- TlI (space group Fm-3m): r2SCAN+rVV10 valence-band separation Ev1 − Ev2 1.26 eV
- SrThC3N6 (space group R3, rhombohedral): r2SCAN valence-band separation Ev1 − Ev2 0.20 eV
- Al3LuPb2O8 (space group Pn-3m, cubic): r2SCAN valence-band separation Ev1 − Ev2 0.00 eV
- TlRb2Cs3Cl6 (space group C2/m, monoclinic): r2SCAN+rVV10 valence-band separation Ev1 − Ev2 0.81 eV
- PtLi2S2 (space group Immm, orthorhombic): r2SCAN valence-band separation Ev1 − Ev2 1.66 eV
- ordered RbBr0.75Cl0.25 (space group Pm-3m, cubic): r2SCAN+rVV10 valence-band separation Ev1 − Ev2 0.00 eV
- Cs2BeO2 (space group C2/m): r2SCAN valence-band separation Ev1 − Ev2 0.01 eV
- Rb2W3O12Te (space group P31c, trigonal): r2SCAN valence-band separation Ev1 − Ev2 0.00 eV